crystal  symmetry  method  other spins edge below the valence band top [eV]  other spins edge above the conduction band bottom [eV]
EuAsO4  I4_1/amd  DFT (r2SCAN)  0.32  3.77
LiPuNS  R-3m  DFT (r2SCAN)  0.85  0.98
Pu2N2Se  P-3m1  DFT (r2SCAN)  1.06  0.74
Cs3CePu2Se6  C2/m  r2SCAN+rVV10  1.63  0.75
Ba2ZnFe2F14  Pc  r2SCAN+U  0.55  1.77
Co3Cr3Te2O16  Cm  r2SCAN+U  0.61  1.36
Sr3Fe(CN)3  P-3  DFT (r2SCAN)  0.19  1.03
LaCeCd2As2O2  P4mm  DFT (r2SCAN)  0.68  0.33
PuNF  P4/nmm  DFT (r2SCAN)  1.12  1.11
Fr2CoCl5  I4mm  r2SCAN+U+rVV10  0.12  1.86
CoFeCr4S8  F-43m  DFT (r2SCAN)  0.43  0.36
CrV2O6  P-1  r2SCAN+U  1.56  0.23
Y6ZrO12  R-3  DFT (r2SCAN)  0.05  4.74
Rb2CdNp3S8  Cm  r2SCAN+rVV10  0.66  0.81
Li3NpCl8  R-3m  r2SCAN+rVV10  0.04  0.80
LaCeCu2O2Te2  Pm  DFT (r2SCAN)  0.46  0.43